Computed values

When Sc2GaAl2 (space group Amm2) is calculated with DFT-r2SCAN, the 44 component of the elastic stiffness tensor in Voigt notation is 76.8 GPa, the 55 component of the elastic stiffness tensor in Voigt notation is 60.1 GPa and the 66 component of the elastic stiffness tensor in Voigt notation is 94.5 GPa.
We ran DFT-r2SCAN on Ba7Pd(BO3)6 (space group No. 148) and found that its 15 component of the elastic stiffness tensor in Voigt notation is 1.3 GPa.
We ran DFT-r2SCAN on La5Cu4Zn (space group No. 123) and found that its 11 component of the elastic stiffness tensor in Voigt notation is 83.0 GPa, its 12 component of the elastic stiffness tensor in Voigt notation is 40.6 GPa, its 13 component of the elastic stiffness tensor in Voigt notation is 42.0 GPa, its 33 component of the elastic stiffness tensor in Voigt notation is 81.3 GPa, its 44 component of the elastic stiffness tensor in Voigt notation is 23.2 GPa and its 66 component of the elastic stiffness tensor in Voigt notation is 25.0 GPa.
When C6H9IS3 (space group No. 2) is calculated with r2SCAN+rVV10, the 45 component of the elastic stiffness tensor in Voigt notation is 0.1 GPa, the 46 component of the elastic stiffness tensor in Voigt notation is -2.2 GPa and the 56 component of the elastic stiffness tensor in Voigt notation is -0.6 GPa.
We ran DFT-r2SCAN on InAlWO6 (space group P-31c) and found that its 11 component of the elastic stiffness tensor in Voigt notation is 361 GPa, its 12 component of the elastic stiffness tensor in Voigt notation is 151 GPa, its 13 component of the elastic stiffness tensor in Voigt notation is 117 GPa, its 33 component of the elastic stiffness tensor in Voigt notation is 238 GPa, its 44 component of the elastic stiffness tensor in Voigt notation is 78.1 GPa and its 15 component of the elastic stiffness tensor in Voigt notation is 6.8 GPa.
When Pu(TeO3)2 (space group No. 14) is calculated with DFT-r2SCAN, the 11 component of the elastic stiffness tensor in Voigt notation is 131 GPa, the 12 component of the elastic stiffness tensor in Voigt notation is 26.8 GPa, the 13 component of the elastic stiffness tensor in Voigt notation is 23.7 GPa, the 22 component of the elastic stiffness tensor in Voigt notation is 110 GPa, the 23 component of the elastic stiffness tensor in Voigt notation is 29.4 GPa and the 33 component of the elastic stiffness tensor in Voigt notation is 57.8 GPa.
We ran DFT-r2SCAN on CrGeON (space group No. 26) and found that its 11 component of the elastic stiffness tensor in Voigt notation is 245 GPa, its 12 component of the elastic stiffness tensor in Voigt notation is 31.1 GPa, its 13 component of the elastic stiffness tensor in Voigt notation is 2.0 GPa, its 22 component of the elastic stiffness tensor in Voigt notation is 60.3 GPa, its 23 component of the elastic stiffness tensor in Voigt notation is -1.9 GPa and its 33 component of the elastic stiffness tensor in Voigt notation is 84.3 GPa.
We ran DFT-r2SCAN on Ca8Cr3N8 (space group No. 12) and found that its 46 component of the elastic stiffness tensor in Voigt notation is 0.7 GPa.